the reaction CH3CH(CH3)OH* → CH3CH(CH2)OH* + H* on Ru(0001) precovered with 4.9 C2H5 per nm², 1.02 nm² cell
functional: rev-vdW-DF2
remark: this method missed its lab check on clean surfaces' barriers; the layer has a lower arrangement that the search missed; the search may have missed a lower arrangement of the layer
Ea from the adsorbed reactant: 0.89 eV
change in apparent activation energy relative to the clean surface, both measured from the gas phase: 0.61 eV

decomposition of surface-bound CF3CO to surface-bound CF2CO and fluorine adatom on Rh(100)
functional: RPBE//rev-vdW-DF2
Ea from the adsorbed reactant: 1.28 eV